Formula  Space group  Method  Lowest optical phonon frequency at Γ (imaginary shown as negative) [1/cm]
rhombohedral Ra2LaSbO6  No. 148  PET-MAD-S 1.6 (machine-learned potential)  29.76